Compound  Space group  Theory  Formation energy [eV per atom]
CdSnBiSb  I2$_{1}$2$_{1}$2$_{1}$  PBEsol  0.06